Compound	Method	Remark	Result
gas-phase reaction SiH2(NEt2)2 → SiH3(NEt2) + EtN=CHMe	r2SCAN-D4//PBE0-D3(BJ)	not checked against measurements	reaction enthalpy at 298 K 139.9 kJ mol⁻¹
gas-phase reaction Al(C2H5)I2 → Al(C2H5)I + I	CCSD(T)//PBE0-D3(BJ)	not checked against measurements	reaction enthalpy at 298 K 343.5 kJ mol⁻¹
addition channel of the gas-phase MoO2Cl2 + CH4 reaction leading to Mo(CH3O)(OH)Cl2	CCSD(T)//ωB97X-D3(BJ)	not checked against measurements	enthalpy of reaction at 298 K 148.2 kJ mol⁻¹
gas-phase reaction CH3CHCCCH2 → CH2CCCH + CH3	ωB97M-V//PBE0-D3(BJ)	not checked against measurements	reaction enthalpy at 298 K 352.4 kJ mol⁻¹
the gas-phase reaction Ta(NtBu)(NMe2)3 + H2O → Ta(NtBu)(NMe2)2(OH) + HNMe2	r2SCAN-D4//PBE0-D3(BJ)	not checked against measurements	reaction enthalpy at 298 K -49.1 kJ mol⁻¹
gas-phase reaction HI → H + I	rev-vdW-DF2//PBE0-D3(BJ)	not checked against measurements	reaction enthalpy at 298 K 301.2 kJ mol⁻¹
the gas-phase reaction SeH(OEt) → Se + EtOH	ωB97M(2)//PBE0-D3(BJ)	not checked against measurements	reaction enthalpy at 298 K 100.4 kJ mol⁻¹
exchange reaction TaI5(g) + Si2H6(g) → TaHI4(g) + SiH3SiH2I(g)	ωB97M-V//ωB97X-D3(BJ)	not checked against measurements	enthalpy of reaction at 298 K 9.0 kJ mol⁻¹; reaction Gibbs energy Δ_rG at 100 °C and 1 bar -2.3 kJ mol⁻¹; reaction Gibbs energy Δ_rG at 200 °C and 1 bar -5.5 kJ mol⁻¹; reaction Gibbs energy Δ_rG at 300 °C and 1 bar -8.7 kJ mol⁻¹; reaction Gibbs energy Δ_rG at 400 °C and 1 bar -11.9 kJ mol⁻¹